- VAlB4 (space group Immm): r2SCAN total magnetic moment per atom 0.00 Bohr magnetons per atom
- ZrTi2Sb (space group P4_2/mmc): r2SCAN total magnetic moment per atom 0.00 Bohr magnetons per atom
- LaS3 (space group Cmcm): rev-vdW-DF2 total magnetic moment per atom 0.00 Bohr magnetons per atom
- HfSnO4 (space group Cmmm): r2SCAN total magnetic moment per atom 0.00 Bohr magnetons per atom
- CuHgInTe3 (space group Cm): HSE06 total magnetic moment per atom 0.00 Bohr magnetons per atom
- Rh4GaGe3 (space group R3): r2SCAN+rVV10 total magnetic moment per atom 0.00 Bohr magnetons per atom
- BaCaCu2O4 (space group P4/mmm): r2SCAN+U total magnetic moment per atom 0.00 Bohr magnetons per atom
- ScHf3N4 (space group Pm-3m): r2SCAN total magnetic moment per atom 0.00 Bohr magnetons per atom